First-principles data

With r2SCAN, we obtain for ruthenium monosilicide (RuSi) [Pm3̄m] (under uniaxial strain perpendicular to (100), in-plane lattice parameters fixed) (remark: run without spin, though a magnetic state lies lower at the highest stress) a lowest phonon frequency at 6% tensile strain (small-supercell wavevectors, translational modes excluded, negative if imaginary) of 2.59 THz and a lowest phonon frequency at 9% tensile strain (small-supercell wavevectors, translational modes excluded, negative if imaginary) of 0.63 THz.
Calculations on LiF [Fm-3m] (in shear on (110) along [1-10], other stresses relaxed) with r2SCAN (remark: past the first instability in r2SCAN) yield a lowest phonon frequency at 14% shear strain (small-supercell wavevectors, translational modes excluded, negative if imaginary) of -3.20 THz and a lowest phonon frequency at 21% shear strain (small-supercell wavevectors, translational modes excluded, negative if imaginary) of -5.58 THz.
With r2SCAN, we obtain for platinum cobalt oxide (PtCoO₂) [R3̄m] (delafossite structure, in shear on (0001) along [0-110], other stresses relaxed) (remark: run without spin, though a magnetic state lies lower at the highest stress) a lowest phonon frequency at 35% shear strain (small-supercell wavevectors, translational modes excluded, negative if imaginary) of 2.84 THz.
With r2SCAN, we obtain for vanadium disilicide (VSi₂) [P6₂22] (C40 structure, uniaxial tension along [0001], all other stress components relaxed) (remark: run without spin, though a magnetic state lies lower at the highest stress) a lowest phonon frequency at 17.5% tensile strain (small-supercell wavevectors, translational modes excluded, negative if imaginary) of -0.51 THz.